Computed values

HSEsol run on monoclinic TaNi6Cu5 [P2/m, no. 10] finished: theoretical band-gap energy = 0.00 eV
HSE06 run on (11-20) trigonal PbCd2STe2 surface [P3m1, no. 156], thickness t = 9.3 Å finished: theoretical band-gap energy = 2.37 eV
r2SCAN run on (001) orthorhombic HfPtGe surface [Pnma, no. 62], thickness t = 15.3 Å finished: theoretical band-gap energy = 0.00 eV
PBEsol run on La2AuZnSi2 [P-6m2], (11-20) surface, 10.6 Å film finished: theoretical band-gap energy = 0.00 eV
HSE06+D3(BJ) run on monoclinic In2SSe2 [C2/m, no. 12], two-dimensional (2D) nanosheet, 2 ML finished: theoretical band-gap energy = 2.24 eV
r2SCAN run on (0001) rhombohedral Sc4Pd2Ag surface [R-3m, no. 166], thickness t = 7.4 Å finished: theoretical band-gap energy = 0.00 eV
optB88-vdW run on trigonal Lu2SnCl2 [P-3m1, no. 164], two-dimensional (2D) nanosheet, 2 ML finished: theoretical band-gap energy = 0.00 eV
HSE06 run on (100) tetragonal ordered Mg0.2Hg0.4Zn0.4Se surface [I-4m2, no. 119], thickness t = 6.2 Å finished: theoretical band-gap energy = 2.01 eV
HSE06+D3(BJ) run on orthorhombic LaAt3 [Cmcm, no. 63] finished: theoretical band-gap energy = 2.21 eV
r2SCAN run on CaMgSb [I4/mmm] finished: theoretical band-gap energy = 0.00 eV
PBEsol run on SrTlO2Br [P21/m], (010) surface, 8.7 Å film finished: theoretical band-gap energy = 1.99 eV
HSE06 run on (100) tetragonal Zr3Se2 surface [I4/mmm, no. 139], thickness t = 7.3 Å finished: theoretical band-gap energy = 0.00 eV